Simulation summary

r²SCAN+rVV10 gives a perovskite cell of 8 CaTiO3 units with co-substitution of 1 Ca by Nd and 1 Ti by Al (SQS, no configurational averaging, zero stress, space group: P1) (remark: not checked against measurements) an average distance from Al to its bonded neighbors of 1.920 Å, a min. Al bond length of 1.907 Å, an ECoN(Al) of 6, a greatest distance of any Al atom from its ideal site of 0.01 Å and a greatest distance of any O atom from its ideal site of 0.48 Å.
r²SCAN+rVV10 predicts that the 180° wall between polar domains on the (10-10) plane of wurtzite Al0.500Zn0.250Hf0.250N (zigzag inversion domain boundary (IDB*), single random configuration of 216 sites) has an avg. Al bond length, mid-domain of 1.908 Å, an avg. Zn bond length, mid-domain of 2.052 Å, an avg. Hf bond length, mid-domain of 2.056 Å, a ⟨d(Al)⟩ at the DW of 1.907 Å, a ⟨d(Zn)⟩ at the DW of 2.044 Å and a ⟨d(Hf)⟩ at the DW of 2.067 Å.